Computed values

| compound | space group | system | theory | remark | result |
|---|---|---|---|---|---|
| cubic RhAl (rhodium aluminide) | Pm-3m | vacancy-mediated migration of Ag, on the Rh sublattice, in a pair with one Rh vacancy | r2SCAN | - | Bader charge on Ag at the saddle point -1.14 e; magnetic moment of Ag at the transition state 0 μ_B; transition-state relaxation volume 7.7 Å3; shortest Ag-Al interatomic distance at the saddle point 2.62 Å; shortest Ag-Rh interatomic distance at the saddle point 2.95 Å |
| an extra Ag atom in phosphosilicate glass with one P to eight Si | - | charge 0, mean over cells | r2SCAN | the glass is a bond-switching model | Bader charge on the silver (Ag) atom at the migration transition state 0.26 e; total spin moment at the transition state (TS) of the hop 1 μ_B; NN distance of Ag (migration transition state, TS) 2.39 Å; strain energy of the glass at the transition state of migration 0.65 eV |
| hexagonal Ti₃SiC₂ (titanium silicon carbide) | P6₃/mmc | Ag interstitial migration | r2SCAN | - | Bader charge of Ag in the lowest-energy configuration -1.04 e; μ(Ag) in the lowest-energy state 0 μ_B; ΔV_rel (ground state) 17.1 Å3; minimum Ag-Si distance in the ground state 2.38 Å; minimum Ag-Ti distance in the ground state 2.76 Å |
| wurtzite zinc oxide | - | F_O–Ag_Zn complex, charge 0, atom: Ag with 3 O at 2.23 Å and 1 F at 2.55 Å, part of the defect | r2SCAN | - | ground-state Bader charge of Ag 0.55 e |